Computed values

DFT (PBEsol) gives the neutral point defect Vac_Rb (12-fold site) in CoH₆Rb₃ (#225) (supercell of 40 atoms) a calculated widest gap near the Fermi level of 1.926 eV and a calculated gap between filled and empty levels of 0.000 eV.